r2SCAN+rVV10 run on β-Si3N4(0001) terminated with 6.0 NH2 and 6.0 NH groups per nm², reaction NH2* + H2O2 → OOH* + NH3 (surface group's replacement), calculated in a cell of 1.50 square nanometers finished: length of the newly formed Si–O bond in the product = 1.70 Å
r2SCAN+rVV10 run on Si0.5Ge0.5(100)(2×1) with two H per dimer (one on each atom), etch step (*Ge)(*Si)Si(OH)2 + H2O(g) + H2O(g) → (*Si)Si(OH)3 + *GeH + H2O(g) (H2O breaking the Si-Ge back bond, with a second H2O as the proton's relay; once the site has reacted with 1 H2O), at the Si initially bonded to O at 1.64 and 1.65 Å, Si at 2.36 Å and Ge at 2.40 Å, breaking its 2.40 Å bond, 1.22 nm² cell (remark: one random arrangement of the alloy) finished: length of the newly formed Si–O bond in the product = 1.64 Å, length of the newly formed Ge–H bond in the product = 1.54 Å
r2SCAN+rVV10 run on low quartz SiO2(10-10) with 7.6 vicinal silanols per square nanometre, etch step (*O)2Si(OH)2 + H2O(g) + H2O(g) → (*O)Si(OH)3 + *OH + H2O(g) (H2O breaking the Si-O back bond, with a second H2O as the proton's relay; once the site has reacted with 1 H2O), computational cell spanning 1.31 nm² in the surface plane finished: length of the newly formed Si–O bond in the product = 1.65 Å, length of the newly formed O–H bond in the product = 0.96 Å
r2SCAN+rVV10 run on hydroxylated monoclinic HfO2(001), with 7.6 bridging OH per nm², reaction O-H* + SiH(NMe2)3 → O-SiH(NMe2)2* + HNMe2 (first ligand exchange), 1.06 nm² cell finished: length of the newly formed Si–O bond in the product = 1.67 Å